Calculations on a Si dangling bond (backed by three Si, a centre of the Pb family) near the interface of SiO2 on Si(001) (0.9 Å into the Si from interface 1, total charge +1, reaction: Si-H + H on an anion → bare Si + H2) with r2SCAN (remark: one path at one site in one model; the H2 is bound to the site; may include a change elsewhere in the stack; the same calculation in HSE06 missed its lab check) yield an energy at the top of the reaction barrier, taking an isolated uncharged dangling bond plus free H2 plus a hole at the silicon valence-band top as zero of 0.84 eV and a final-state energy E_FS measured from the separated neutral dangling bond, gas-phase H2 and hole at the top of the Si valence band of 0.44 eV.